Relaxed structures from a DFT study of Al substituting for W at the coincidence interface of tetragonal WSi2(110) with Ta-terminated WC-type TaN(0001)

They can include metastable forms and reference structures, such as a clean host or a free molecule. Learned potentials proposed many of the starting structures, and made any amorphous part.

A periodic cell (AlN27Si48Ta36W23), relaxed in r2SCAN with the first 30 atoms held:
135
Lattice="9.0291 0 0 4.4596 7.8509 0 -0.1231 0.2119 24.719" pbc="T T T"
Si 3.441 1.453 0.026
Si 12.507 6.702 0.018
N 5.983 5.327 20.612
N 1.55 2.692 20.703
N 4.555 2.67 20.68
N 7.56 2.696 20.681
N 3.017 5.288 20.718
N 9.033 5.284 20.68
N 4.517 7.924 20.723
N 7.547 7.917 20.694
N 10.522 7.92 20.73
Ta 7.423 4.5 22.035
Ta 6.108 1.781 22.132
Ta 4.52 4.399 22.071
Ta 9.045 6.99 22.148
Ta 6.052 7.072 22.096
Ta 3.102 1.817 22.225
Ta 9.1 1.89 22.154
Ta 10.508 4.349 22.18
Ta 12.052 7.009 22.234
Si 5.632 5.585 24.294
Si 10.167 2.918 24.442
Si 5.564 3.06 24.399
Si 10.132 5.704 24.447
Si 7.736 6.951 24.427
W 5.571 0.404 24.542
Si 7.836 1.638 24.463
W 3.317 4.338 24.533
W 1.064 0.369 24.561
W 7.966 4.25 24.55
Si 6.859 3.416 2.022
Si 4.586 4.72 2.046
Si 2.322 0.777 2.122
Si 6.848 0.798 2.061
W 4.603 2.118 2.087
W 9.111 2.091 2.09
Si 2.329 3.42 2.057
Si 9.095 4.714 2.054
W 6.832 6.021 2.072
W 11.328 6.027 2.095
Si 4.579 7.339 2.125
Si 9.066 7.336 2.057
W 5.728 0.112 4.347
Si 7.989 1.431 4.327
Si 10.217 2.726 4.33
W 3.452 4.04 4.345
Si 5.71 5.345 4.333
Si 7.934 6.642 4.329
W 1.22 0.106 4.37
Si 3.481 1.429 4.351
Si 5.713 2.729 4.356
W 7.962 4.039 4.352
Si 10.214 5.349 4.359
Si 12.445 6.646 4.358
Si 2.329 0.734 6.632
Si 6.84 0.73 6.579
W 4.587 2.045 6.626
W 9.102 2.047 6.616
Si 2.332 3.362 6.58
Si 6.846 3.358 6.628
Si 4.554 4.655 6.622
Si 9.072 4.654 6.628
W 6.814 5.971 6.625
W 11.328 5.972 6.629
Si 4.556 7.285 6.632
Si 9.075 7.287 6.617
Si 7.938 1.342 8.797
Si 10.265 2.696 8.824
Si 5.707 5.299 8.85
Si 7.91 6.581 8.845
W 1.192 0.079 8.927
Si 3.457 1.367 8.914
Si 5.706 2.665 8.925
W 7.967 3.948 8.932
W 3.432 3.974 8.868
Si 10.207 5.283 8.915
Si 12.447 6.599 8.927
W 10.195 7.91 8.873
Al 9.093 2.001 10.824
Si 4.573 4.618 10.934
Si 9.025 7.21 10.923
W 6.792 5.909 11.113
W 4.57 1.99 11.166
W 11.336 5.892 11.169
Si 2.395 0.57 11.342
Si 9.022 4.734 11.339
Si 6.791 0.62 11.361
Si 2.354 3.292 11.374
Si 6.751 3.374 11.361
Si 4.584 7.136 11.368
Ta 9.101 1.874 13.511
Ta 4.541 4.52 13.465
Ta 9.078 7.149 13.454
Ta 3.038 1.875 13.579
Ta 6.092 1.898 13.58
Ta 7.61 4.491 13.582
Ta 10.526 4.506 13.57
Ta 6.059 7.172 13.584
Ta 12.046 7.161 13.588
N 0.063 0.142 15.01
N 3.089 0.139 15.011
N 6.083 0.136 15.006
N 1.543 2.748 15.009
N 7.583 2.743 15.004
N 4.564 2.75 14.979
N 3.035 5.371 14.98
N 6.05 5.371 14.976
N 9.07 5.375 15.012
Ta 3.062 1.866 16.421
Ta 6.07 1.866 16.416
Ta 9.081 1.865 16.417
Ta 4.546 4.484 16.383
Ta 7.556 4.484 16.405
Ta 10.569 4.48 16.418
Ta 6.036 7.097 16.413
Ta 9.046 7.101 16.404
Ta 12.054 7.096 16.426
N 4.553 2.72 17.841
N 7.57 2.716 17.841
N 3.031 5.342 17.847
N 6.034 5.338 17.824
N 9.055 5.344 17.841
N 7.536 7.957 17.847
N 1.547 2.717 17.857
N 10.537 7.949 17.852
N 4.514 7.957 17.853
Ta 4.529 4.452 19.247
Ta 7.54 4.451 19.246
Ta 3.059 1.828 19.292
Ta 6.067 1.831 19.275
Ta 9.072 1.829 19.289
Ta 10.556 4.451 19.289
Ta 6.02 7.072 19.261
Ta 9.038 7.06 19.279
Ta 12.043 7.067 19.303

A periodic cell (AlN27Si48Ta36W23), relaxed in r2SCAN with the first 30 atoms held:
135
Lattice="9.0291 0 0 4.4596 7.8509 0 -0.1231 0.2119 24.719" pbc="T T T"
Si 3.441 1.453 0.026
Si 12.507 6.702 0.018
N 5.983 5.327 20.612
N 1.55 2.692 20.703
N 4.555 2.67 20.68
N 7.56 2.696 20.681
N 3.017 5.288 20.718
N 9.033 5.284 20.68
N 4.517 7.924 20.723
N 7.547 7.917 20.694
N 10.522 7.92 20.73
Ta 7.423 4.5 22.035
Ta 6.108 1.781 22.132
Ta 4.52 4.399 22.071
Ta 9.045 6.99 22.148
Ta 6.052 7.072 22.096
Ta 3.102 1.817 22.225
Ta 9.1 1.89 22.154
Ta 10.508 4.349 22.18
Ta 12.052 7.009 22.234
Si 5.632 5.585 24.294
Si 10.167 2.918 24.442
Si 5.564 3.06 24.399
Si 10.132 5.704 24.447
Si 7.736 6.951 24.427
W 5.571 0.404 24.542
Si 7.836 1.638 24.463
W 3.317 4.338 24.533
W 1.064 0.369 24.561
W 7.966 4.25 24.55
Si 6.862 3.46 2.025
Si 4.589 4.764 2.048
Si 2.325 0.824 2.124
Si 6.855 0.842 2.063
W 9.117 2.137 2.09
W 4.607 2.161 2.082
Si 2.332 3.463 2.062
Si 9.099 4.759 2.052
W 6.837 6.065 2.073
W 11.332 6.072 2.096
Si 4.581 7.386 2.126
Si 9.073 7.38 2.067
Si 7.997 1.514 4.342
Si 5.723 2.812 4.346
Si 10.224 2.809 4.34
W 3.457 4.126 4.348
Si 5.717 5.43 4.336
Si 7.944 6.727 4.33
W 1.228 0.192 4.366
W 5.74 0.196 4.352
Si 3.49 1.515 4.355
W 7.972 4.123 4.35
Si 10.223 5.434 4.363
Si 12.453 6.732 4.362
Si 2.334 0.857 6.631
Si 6.862 0.868 6.616
W 4.6 2.167 6.623
W 9.117 2.163 6.62
Si 2.335 3.48 6.605
Si 6.862 3.481 6.623
Si 4.572 4.778 6.609
Si 9.087 4.776 6.625
W 6.824 6.101 6.607
Si 4.572 7.417 6.634
Si 9.088 7.41 6.612
W 11.344 6.1 6.65
Si 3.478 1.525 8.84
Si 5.717 5.466 8.842
W 1.249 0.249 8.925
W 5.742 0.232 8.915
Si 7.993 1.537 8.934
Si 5.729 2.848 8.917
Si 10.231 2.845 8.91
W 3.447 4.128 8.892
W 7.97 4.148 8.852
Si 10.21 5.445 8.904
Si 7.934 6.741 8.852
Si 12.475 6.778 8.924
Si 4.57 4.919 10.97
Si 9.065 7.31 10.969
W 9.101 2.31 11.122
W 6.814 6.069 11.101
W 11.345 6.079 11.141
Al 4.633 2.163 11.189
Si 2.412 3.508 11.232
Si 6.792 3.503 11.218
Si 2.237 0.727 11.334
Si 6.925 0.795 11.31
Si 9.044 4.853 11.259
Si 4.529 7.454 11.421
Ta 6.071 1.828 13.523
Ta 3.022 1.877 13.482
Ta 4.511 4.431 13.462
Ta 7.614 4.401 13.536
Ta 10.459 4.406 13.513
Ta 9.033 7.026 13.489
Ta 9.062 1.662 13.645
Ta 6.046 7.035 13.607
Ta 12 7.02 13.625
N 1.522 2.661 14.995
N 4.536 2.672 14.964
N 7.562 2.656 14.996
N 3.011 5.283 14.975
N 6.027 5.283 14.972
N 9.048 5.291 14.986
N 7.518 7.915 14.99
N 10.516 7.904 15.002
N 4.504 7.851 15.07
Ta 3.042 1.798 16.399
Ta 6.049 1.797 16.404
Ta 9.063 1.789 16.439
Ta 4.528 4.409 16.384
Ta 7.537 4.41 16.391
Ta 10.551 4.408 16.401
Ta 6.018 7.023 16.426
Ta 9.025 7.039 16.401
Ta 12.032 7.022 16.443
N 4.539 2.668 17.832
N 7.55 2.671 17.841
N 3.016 5.287 17.845
N 6.023 5.284 17.822
N 9.042 5.294 17.83
N 7.524 7.916 17.842
N 1.541 2.671 17.854
N 4.5 7.905 17.867
N 10.523 7.907 17.852
Ta 4.524 4.424 19.246
Ta 7.534 4.425 19.243
Ta 3.053 1.805 19.287
Ta 6.06 1.806 19.272
Ta 9.065 1.805 19.293
Ta 10.549 4.425 19.285
Ta 6.014 7.047 19.264
Ta 9.031 7.036 19.276
Ta 12.036 7.041 19.308

A periodic cell (AlN27Si48Ta36W23), relaxed in r2SCAN with the first 30 atoms held:
135
Lattice="9.0291 0 0 4.4596 7.8509 0 -0.1231 0.2119 24.719" pbc="T T T"
Si 3.441 1.453 0.026
Si 12.507 6.702 0.018
N 5.983 5.327 20.612
N 1.55 2.692 20.703
N 4.555 2.67 20.68
N 7.56 2.696 20.681
N 3.017 5.288 20.718
N 9.033 5.284 20.68
N 4.517 7.924 20.723
N 7.547 7.917 20.694
N 10.522 7.92 20.73
Ta 7.423 4.5 22.035
Ta 6.108 1.781 22.132
Ta 4.52 4.399 22.071
Ta 9.045 6.99 22.148
Ta 6.052 7.072 22.096
Ta 3.102 1.817 22.225
Ta 9.1 1.89 22.154
Ta 10.508 4.349 22.18
Ta 12.052 7.009 22.234
Si 5.632 5.585 24.294
Si 10.167 2.918 24.442
Si 5.564 3.06 24.399
Si 10.132 5.704 24.447
Si 7.736 6.951 24.427
W 5.571 0.404 24.542
Si 7.836 1.638 24.463
W 3.317 4.338 24.533
W 1.064 0.369 24.561
W 7.966 4.25 24.55
Si 6.855 3.453 2.025
Si 4.582 4.756 2.049
Si 2.318 0.817 2.124
Si 6.847 0.837 2.062
W 9.109 2.13 2.092
W 4.6 2.154 2.085
Si 2.326 3.456 2.06
Si 9.091 4.752 2.052
W 6.829 6.058 2.075
W 11.325 6.066 2.097
Si 4.575 7.38 2.123
Si 9.065 7.374 2.064
Si 7.984 1.503 4.339
Si 10.211 2.796 4.342
Si 5.704 5.417 4.334
Si 7.929 6.715 4.331
W 1.214 0.179 4.37
W 5.724 0.188 4.357
Si 3.475 1.502 4.355
Si 5.708 2.8 4.357
W 3.447 4.108 4.35
W 7.957 4.109 4.352
Si 10.209 5.419 4.353
Si 12.44 6.719 4.354
Si 2.313 0.838 6.639
Si 6.848 0.842 6.61
W 9.099 2.149 6.625
Si 2.313 3.464 6.606
Si 6.843 3.462 6.63
Si 4.552 4.763 6.606
Si 9.063 4.757 6.616
W 6.806 6.08 6.611
W 11.327 6.076 6.629
Si 4.553 7.398 6.629
Si 9.068 7.39 6.611
W 4.578 2.15 6.653
Si 7.897 6.727 8.848
W 1.174 0.198 8.925
W 5.742 0.184 8.91
Si 3.434 1.496 8.912
Si 7.973 1.522 8.934
Si 5.71 2.804 8.908
Si 10.212 2.818 8.91
W 3.415 4.134 8.908
W 7.95 4.133 8.879
Si 5.695 5.438 8.854
Si 10.181 5.432 8.866
Si 12.445 6.743 8.86
Si 4.628 4.726 10.967
Si 8.956 7.418 10.957
W 4.582 2.101 11.12
W 9.09 2.295 11.121
W 6.762 6.056 11.114
Si 6.773 3.452 11.236
Al 11.279 5.99 11.176
Si 2.314 0.764 11.31
Si 6.869 0.785 11.284
Si 2.427 3.371 11.252
Si 8.968 4.862 11.287
Si 4.585 7.524 11.444
Ta 4.564 4.439 13.464
Ta 7.625 4.405 13.549
Ta 10.518 4.434 13.466
Ta 9.045 7.065 13.477
Ta 9.108 1.674 13.641
Ta 3.049 1.871 13.57
Ta 6.084 1.859 13.551
Ta 12.02 7.046 13.561
Ta 6.065 7.058 13.604
N 1.529 2.683 15.013
N 4.563 2.662 14.975
N 7.585 2.671 15.006
N 3.03 5.287 14.953
N 6.054 5.302 14.978
N 9.06 5.312 14.983
N 7.552 7.927 14.988
N 10.535 7.928 14.987
N 4.515 7.859 15.062
Ta 3.053 1.811 16.416
Ta 6.07 1.808 16.411
Ta 9.076 1.801 16.441
Ta 4.543 4.42 16.384
Ta 7.552 4.424 16.397
Ta 10.561 4.423 16.394
Ta 6.031 7.034 16.425
Ta 9.044 7.045 16.398
Ta 12.044 7.031 16.423
N 4.549 2.679 17.837
N 7.562 2.678 17.844
N 3.023 5.298 17.838
N 6.032 5.294 17.823
N 9.055 5.301 17.829
N 7.535 7.919 17.845
N 10.536 7.911 17.848
N 1.547 2.683 17.857
N 4.506 7.91 17.862
Ta 4.528 4.429 19.246
Ta 7.54 4.429 19.244
Ta 3.058 1.808 19.291
Ta 6.065 1.809 19.274
Ta 9.069 1.808 19.294
Ta 10.554 4.43 19.283
Ta 9.036 7.04 19.276
Ta 12.041 7.044 19.303
Ta 6.018 7.051 19.263

A periodic cell (AlN27Si48Ta36W23), relaxed in r2SCAN with the first 30 atoms held:
135
Lattice="9.0291 0 0 4.4596 7.8509 0 -0.1231 0.2119 24.719" pbc="T T T"
Si 3.441 1.453 0.026
Si 12.507 6.702 0.018
N 5.983 5.327 20.612
N 1.55 2.692 20.703
N 4.555 2.67 20.68
N 7.56 2.696 20.681
N 3.017 5.288 20.718
N 9.033 5.284 20.68
N 4.517 7.924 20.723
N 7.547 7.917 20.694
N 10.522 7.92 20.73
Ta 7.423 4.5 22.035
Ta 6.108 1.781 22.132
Ta 4.52 4.399 22.071
Ta 9.045 6.99 22.148
Ta 6.052 7.072 22.096
Ta 3.102 1.817 22.225
Ta 9.1 1.89 22.154
Ta 10.508 4.349 22.18
Ta 12.052 7.009 22.234
Si 5.632 5.585 24.294
Si 10.167 2.918 24.442
Si 5.564 3.06 24.399
Si 10.132 5.704 24.447
Si 7.736 6.951 24.427
W 5.571 0.404 24.542
Si 7.836 1.638 24.463
W 3.317 4.338 24.533
W 1.064 0.369 24.561
W 7.966 4.25 24.55
Si 6.874 3.454 2.028
Si 4.602 4.758 2.047
Si 2.337 0.818 2.126
Si 6.866 0.837 2.063
W 9.129 2.131 2.085
W 4.619 2.156 2.078
Si 2.345 3.457 2.063
Si 9.111 4.753 2.051
W 6.849 6.06 2.07
W 11.343 6.065 2.094
Si 4.593 7.38 2.125
Si 9.084 7.374 2.066
W 5.76 0.186 4.347
Si 8.02 1.504 4.341
Si 10.246 2.799 4.341
W 3.482 4.112 4.342
W 7.996 4.107 4.343
Si 5.742 5.42 4.338
Si 7.963 6.714 4.335
W 1.247 0.186 4.361
Si 3.511 1.503 4.351
Si 5.745 2.802 4.352
Si 10.245 5.421 4.362
Si 12.477 6.72 4.356
Si 2.374 0.84 6.628
Si 6.897 0.844 6.606
W 4.636 2.151 6.614
W 9.146 2.156 6.633
Si 2.372 3.466 6.608
Si 6.891 3.47 6.623
Si 4.605 4.764 6.615
Si 9.116 4.764 6.623
W 6.86 6.08 6.599
W 11.379 6.081 6.622
Si 4.602 7.39 6.628
Si 9.123 7.394 6.621
W 1.276 0.21 8.885
W 5.797 0.193 8.876
Si 3.518 1.503 8.885
Si 8.04 1.506 8.931
Si 5.767 2.805 8.893
Si 10.297 2.824 8.906
W 3.497 4.111 8.861
W 8.018 4.14 8.901
Si 5.764 5.446 8.901
Si 10.28 5.425 8.893
Si 7.964 6.727 8.861
Si 12.528 6.742 8.917
Si 9.127 7.396 10.945
Si 4.632 4.785 10.979
W 4.64 2.101 11.127
W 9.197 2.281 11.106
W 11.416 6.052 11.141
Si 2.338 0.757 11.221
Si 6.869 3.37 11.232
Si 9.133 4.812 11.238
Al 6.852 5.985 11.215
Si 2.48 3.458 11.25
Si 6.95 0.789 11.354
Si 4.57 7.51 11.423
Ta 2.953 1.826 13.526
Ta 4.446 4.421 13.481
Ta 7.546 4.418 13.498
Ta 10.451 4.4 13.515
Ta 9.038 7.048 13.46
Ta 8.995 1.667 13.636
Ta 5.998 1.865 13.582
Ta 6.005 7.035 13.577
Ta 11.987 7.036 13.623
N 1.484 2.664 14.994
N 4.503 2.66 14.977
N 7.535 2.676 15.013
N 2.979 5.287 14.986
N 5.999 5.284 14.968
N 9.028 5.302 14.974
N 7.504 7.932 14.979
N 10.483 7.912 14.996
N 4.482 7.861 15.072
Ta 3.019 1.803 16.406
Ta 6.033 1.805 16.418
Ta 9.04 1.795 16.44
Ta 4.506 4.415 16.389
Ta 7.518 4.421 16.389
Ta 10.528 4.415 16.4
Ta 6 7.028 16.418
Ta 9.005 7.041 16.393
Ta 12.014 7.029 16.443
N 4.523 2.674 17.839
N 7.538 2.678 17.843
N 3.001 5.292 17.847
N 6.012 5.292 17.822
N 9.026 5.298 17.827
N 7.509 7.915 17.84
N 1.525 2.676 17.855
N 4.488 7.907 17.866
N 10.509 7.908 17.853
Ta 4.517 4.427 19.248
Ta 7.527 4.428 19.242
Ta 3.045 1.806 19.289
Ta 6.053 1.807 19.276
Ta 9.058 1.807 19.294
Ta 10.542 4.427 19.285
Ta 6.007 7.049 19.262
Ta 9.023 7.037 19.274
Ta 12.029 7.042 19.308

A periodic cell (AlN27Si48Ta36W23), relaxed in r2SCAN with the first 30 atoms held:
135
Lattice="9.0291 0 0 4.4596 7.8509 0 -0.1231 0.2119 24.719" pbc="T T T"
Si 3.441 1.453 0.026
Si 12.507 6.702 0.018
N 5.983 5.327 20.612
N 1.55 2.692 20.703
N 4.555 2.67 20.68
N 7.56 2.696 20.681
N 3.017 5.288 20.718
N 9.033 5.284 20.68
N 4.517 7.924 20.723
N 7.547 7.917 20.694
N 10.522 7.92 20.73
Ta 7.423 4.5 22.035
Ta 6.108 1.781 22.132
Ta 4.52 4.399 22.071
Ta 9.045 6.99 22.148
Ta 6.052 7.072 22.096
Ta 3.102 1.817 22.225
Ta 9.1 1.89 22.154
Ta 10.508 4.349 22.18
Ta 12.052 7.009 22.234
Si 5.632 5.585 24.294
Si 10.167 2.918 24.442
Si 5.564 3.06 24.399
Si 10.132 5.704 24.447
Si 7.736 6.951 24.427
W 5.571 0.404 24.542
Si 7.836 1.638 24.463
W 3.317 4.338 24.533
W 1.064 0.369 24.561
W 7.966 4.25 24.55
Si 6.865 3.452 2.016
Si 4.592 4.756 2.039
Si 9.102 4.752 2.043
Si 2.326 0.816 2.123
Si 6.857 0.835 2.055
W 9.121 2.124 2.088
W 4.609 2.154 2.082
Si 2.335 3.455 2.054
W 6.837 6.062 2.072
W 11.335 6.065 2.096
Si 4.585 7.379 2.122
Si 9.075 7.373 2.057
W 5.744 0.184 4.345
Si 3.496 1.502 4.348
Si 7.999 1.504 4.327
Si 5.729 2.799 4.346
Si 10.228 2.8 4.328
W 3.463 4.109 4.339
W 7.978 4.108 4.326
Si 5.721 5.412 4.319
Si 7.952 6.713 4.316
W 1.231 0.18 4.389
Si 10.226 5.418 4.354
Si 12.456 6.716 4.353
Si 2.355 0.844 6.633
Si 6.874 0.844 6.593
W 4.617 2.153 6.615
W 9.113 2.166 6.629
Si 2.344 3.461 6.588
Si 6.878 3.473 6.589
Si 4.578 4.759 6.594
Si 9.076 4.755 6.591
W 6.837 6.069 6.599
W 11.346 6.069 6.621
Si 4.566 7.39 6.635
Si 9.097 7.391 6.6
Si 5.71 5.469 8.831
Si 7.925 6.746 8.827
W 1.233 0.204 8.883
W 5.77 0.19 8.869
Si 3.486 1.494 8.895
Si 8.025 1.462 8.93
Si 5.712 2.777 8.903
Si 10.291 2.772 8.895
W 3.467 4.108 8.867
Si 10.257 5.431 8.893
Si 12.48 6.738 8.918
Al 7.994 4.088 9.066
Si 9.05 7.371 10.935
Si 4.613 4.821 10.957
W 4.595 2.097 11.126
W 9.114 2.338 11.078
W 6.836 6.045 11.075
W 11.369 6.048 11.145
Si 2.336 0.737 11.26
Si 6.921 0.791 11.347
Si 2.443 3.45 11.267
Si 6.729 3.424 11.405
Si 9.074 4.884 11.355
Si 4.556 7.437 11.402
Ta 3.001 1.848 13.54
Ta 4.492 4.437 13.467
Ta 10.466 4.411 13.532
Ta 9.048 7.064 13.463
Ta 9.034 1.664 13.616
Ta 6.026 1.841 13.6
Ta 7.619 4.422 13.569
Ta 11.987 7.037 13.624
Ta 6.052 7.05 13.583
N 1.502 2.669 15.006
N 4.526 2.668 14.977
N 7.554 2.669 15.008
N 3.002 5.293 14.983
N 6.024 5.295 14.973
N 9.054 5.314 15.001
N 7.516 7.93 14.992
N 10.512 7.918 15.022
N 4.501 7.864 15.061
Ta 3.035 1.808 16.414
Ta 6.051 1.807 16.426
Ta 9.059 1.799 16.439
Ta 4.525 4.421 16.387
Ta 7.535 4.424 16.401
Ta 10.547 4.418 16.41
Ta 6.016 7.034 16.422
Ta 9.024 7.046 16.405
Ta 12.032 7.033 16.445
N 4.535 2.678 17.841
N 7.552 2.678 17.848
N 3.015 5.295 17.849
N 6.021 5.293 17.824
N 9.04 5.302 17.835
N 7.522 7.919 17.846
N 1.537 2.678 17.859
N 4.499 7.911 17.866
N 10.522 7.91 17.859
Ta 4.522 4.428 19.249
Ta 7.534 4.429 19.246
Ta 3.051 1.808 19.293
Ta 6.059 1.809 19.279
Ta 9.064 1.808 19.296
Ta 10.548 4.429 19.289
Ta 9.03 7.039 19.279
Ta 12.035 7.044 19.31
Ta 6.013 7.051 19.264

A periodic cell (AlN27Si48Ta36W23), relaxed in r2SCAN with the first 30 atoms held:
135
Lattice="9.0291 0 0 4.4596 7.8509 0 -0.1231 0.2119 24.719" pbc="T T T"
Si 3.441 1.453 0.026
Si 12.507 6.702 0.018
N 5.983 5.327 20.612
N 1.55 2.692 20.703
N 4.555 2.67 20.68
N 7.56 2.696 20.681
N 3.017 5.288 20.718
N 9.033 5.284 20.68
N 4.517 7.924 20.723
N 7.547 7.917 20.694
N 10.522 7.92 20.73
Ta 7.423 4.5 22.035
Ta 6.108 1.781 22.132
Ta 4.52 4.399 22.071
Ta 9.045 6.99 22.148
Ta 6.052 7.072 22.096
Ta 3.102 1.817 22.225
Ta 9.1 1.89 22.154
Ta 10.508 4.349 22.18
Ta 12.052 7.009 22.234
Si 5.632 5.585 24.294
Si 10.167 2.918 24.442
Si 5.564 3.06 24.399
Si 10.132 5.704 24.447
Si 7.736 6.951 24.427
W 5.571 0.404 24.542
Si 7.836 1.638 24.463
W 3.317 4.338 24.533
W 1.064 0.369 24.561
W 7.966 4.25 24.55
Si 6.866 3.446 2.019
Si 9.101 4.744 2.048
Si 4.592 4.75 2.038
Si 2.327 0.809 2.114
Si 6.857 0.829 2.054
W 4.611 2.148 2.081
W 9.117 2.126 2.086
Si 2.334 3.449 2.052
W 6.842 6.047 2.069
W 11.334 6.058 2.094
Si 4.585 7.372 2.115
Si 9.075 7.367 2.054
W 1.233 0.167 4.341
W 5.744 0.173 4.342
Si 3.493 1.487 4.343
Si 8.004 1.485 4.325
Si 5.725 2.785 4.345
Si 10.233 2.78 4.326
W 3.463 4.097 4.336
Si 5.72 5.404 4.316
Si 7.95 6.705 4.313
Si 12.461 6.706 4.35
W 7.979 4.093 4.368
Si 10.231 5.408 4.351
Si 2.336 0.806 6.594
Si 6.874 0.827 6.588
W 4.593 2.126 6.614
W 9.131 2.119 6.624
Si 2.343 3.444 6.586
Si 6.858 3.435 6.623
Si 4.578 4.74 6.587
Si 9.104 4.746 6.621
W 6.833 6.063 6.591
W 11.365 6.067 6.617
Si 4.597 7.378 6.598
Si 9.1 7.37 6.594
Si 5.746 5.39 8.819
Si 7.952 6.674 8.817
W 5.756 0.179 8.864
Si 3.49 1.494 8.889
Si 7.973 1.533 8.92
Si 5.721 2.784 8.902
Si 10.23 2.845 8.894
W 3.458 4.098 8.863
W 7.971 4.106 8.861
Si 10.23 5.414 8.905
Si 12.454 6.72 8.899
Al 1.202 0.209 9.102
Si 4.602 4.819 10.95
Si 9.032 7.374 10.927
W 4.587 2.097 11.138
W 9.137 2.254 11.077
W 6.798 6.078 11.074
W 11.367 6.054 11.141
Si 6.789 3.439 11.222
Si 9.05 4.855 11.241
Si 6.91 0.781 11.327
Si 2.438 3.443 11.256
Si 2.327 0.734 11.436
Si 4.538 7.434 11.56
Ta 7.623 4.398 13.515
Ta 10.455 4.438 13.508
Ta 4.493 4.473 13.462
Ta 9.056 7.092 13.452
Ta 9.053 1.667 13.633
Ta 3.012 1.891 13.583
Ta 6.033 1.881 13.574
Ta 6.083 7.038 13.629
Ta 11.968 7.053 13.648
N 1.505 2.686 15.016
N 4.54 2.682 14.98
N 7.559 2.679 15.011
N 3 5.303 14.985
N 6.029 5.297 14.98
N 9.047 5.314 14.983
N 7.525 7.949 15.01
N 10.504 7.939 15.023
N 4.503 7.87 15.069
Ta 3.037 1.819 16.426
Ta 6.054 1.817 16.422
Ta 9.059 1.807 16.444
Ta 4.527 4.43 16.389
Ta 7.536 4.43 16.391
Ta 10.545 4.428 16.406
Ta 6.019 7.042 16.434
Ta 9.024 7.055 16.402
Ta 12.031 7.042 16.451
N 4.539 2.685 17.844
N 7.551 2.686 17.847
N 3.014 5.301 17.85
N 6.023 5.297 17.825
N 9.039 5.307 17.832
N 1.536 2.687 17.863
N 4.499 7.918 17.871
N 7.525 7.925 17.851
N 10.521 7.917 17.859
Ta 4.523 4.432 19.25
Ta 7.534 4.432 19.244
Ta 3.052 1.811 19.296
Ta 6.059 1.813 19.279
Ta 9.065 1.812 19.297
Ta 10.548 4.432 19.288
Ta 9.03 7.042 19.279
Ta 12.035 7.047 19.312
Ta 6.013 7.053 19.267

A periodic cell (AlN27Si48Ta36W23), relaxed in r2SCAN with the first 30 atoms held:
135
Lattice="9.0291 0 0 4.4596 7.8509 0 -0.1231 0.2119 24.719" pbc="T T T"
Si 3.441 1.453 0.026
Si 12.507 6.702 0.018
N 5.983 5.327 20.612
N 1.55 2.692 20.703
N 4.555 2.67 20.68
N 7.56 2.696 20.681
N 3.017 5.288 20.718
N 9.033 5.284 20.68
N 4.517 7.924 20.723
N 7.547 7.917 20.694
N 10.522 7.92 20.73
Ta 7.423 4.5 22.035
Ta 6.108 1.781 22.132
Ta 4.52 4.399 22.071
Ta 9.045 6.99 22.148
Ta 6.052 7.072 22.096
Ta 3.102 1.817 22.225
Ta 9.1 1.89 22.154
Ta 10.508 4.349 22.18
Ta 12.052 7.009 22.234
Si 5.632 5.585 24.294
Si 10.167 2.918 24.442
Si 5.564 3.06 24.399
Si 10.132 5.704 24.447
Si 7.736 6.951 24.427
W 5.571 0.404 24.542
Si 7.836 1.638 24.463
W 3.317 4.338 24.533
W 1.064 0.369 24.561
W 7.966 4.25 24.55
Si 2.338 3.456 2.05
Si 6.869 3.453 2.02
Si 4.598 4.758 2.034
Si 9.106 4.753 2.045
Si 2.332 0.816 2.118
Si 6.861 0.836 2.058
W 9.122 2.13 2.089
W 4.616 2.151 2.082
W 6.847 6.059 2.074
W 11.337 6.07 2.097
Si 4.589 7.379 2.119
Si 9.081 7.374 2.062
Si 3.499 1.502 4.341
Si 8.012 1.503 4.337
Si 5.739 2.804 4.342
Si 10.235 2.795 4.326
W 3.473 4.11 4.321
W 7.987 4.109 4.343
Si 5.735 5.419 4.321
Si 7.957 6.714 4.329
Si 12.471 6.719 4.348
W 1.241 0.181 4.361
W 5.753 0.186 4.375
Si 10.235 5.416 4.351
Si 2.352 3.458 6.535
Si 4.597 4.765 6.542
Si 2.362 0.837 6.627
Si 6.894 0.848 6.618
W 4.613 2.166 6.629
W 9.145 2.155 6.617
Si 6.884 3.46 6.614
Si 9.106 4.762 6.616
W 6.842 6.076 6.598
W 11.377 6.062 6.633
Si 4.588 7.397 6.623
Si 9.104 7.387 6.622
Al 3.453 4.106 8.812
W 1.252 0.2 8.891
W 5.786 0.191 8.883
Si 3.513 1.466 8.904
Si 5.781 2.765 8.899
Si 10.263 2.812 8.905
W 7.989 4.122 8.872
Si 5.744 5.443 8.852
Si 10.223 5.455 8.911
Si 7.952 6.717 8.851
Si 12.485 6.782 8.917
Si 8.036 1.513 8.952
Si 4.603 4.785 10.966
Si 9.063 7.388 10.96
W 4.632 2.146 11.096
W 9.201 2.301 11.125
W 6.822 6.048 11.112
W 11.402 6.035 11.126
Si 6.818 3.443 11.243
Si 2.362 0.743 11.276
Si 6.952 0.805 11.326
Si 2.487 3.456 11.326
Si 9.077 4.864 11.27
Si 4.574 7.445 11.436
Ta 2.977 1.845 13.546
Ta 4.494 4.439 13.47
Ta 7.609 4.403 13.541
Ta 10.449 4.413 13.524
Ta 9.033 7.045 13.486
Ta 9.017 1.667 13.642
Ta 6.007 1.845 13.567
Ta 11.981 7.038 13.621
Ta 6.052 7.052 13.595
N 1.494 2.669 15.01
N 4.521 2.664 14.972
N 7.544 2.67 15.009
N 2.991 5.293 14.979
N 6.023 5.295 14.97
N 9.034 5.305 14.992
N 7.51 7.925 15.003
N 10.498 7.916 15.016
N 4.489 7.859 15.069
Ta 3.027 1.805 16.415
Ta 6.041 1.804 16.419
Ta 9.05 1.795 16.445
Ta 4.517 4.418 16.385
Ta 7.525 4.42 16.397
Ta 10.539 4.415 16.407
Ta 6.008 7.031 16.427
Ta 9.015 7.044 16.407
Ta 12.022 7.029 16.444
N 4.531 2.676 17.839
N 7.543 2.676 17.846
N 3.009 5.293 17.847
N 6.015 5.29 17.823
N 9.034 5.299 17.834
N 7.516 7.918 17.848
N 1.531 2.677 17.86
N 4.492 7.909 17.869
N 10.516 7.91 17.858
Ta 4.52 4.427 19.248
Ta 7.53 4.427 19.245
Ta 3.049 1.807 19.293
Ta 6.056 1.808 19.278
Ta 9.061 1.807 19.297
Ta 10.545 4.428 19.288
Ta 6.01 7.05 19.265
Ta 9.027 7.038 19.28
Ta 12.032 7.043 19.31
